Zr4Rh4SbAs3 (P-43m) / GAM / electron band mass 0.39 m0
Sc5Au4In(101) surface (P4/mmm), 13.2 Å slab / PBEsol / surface energy γ 1.5 J/m2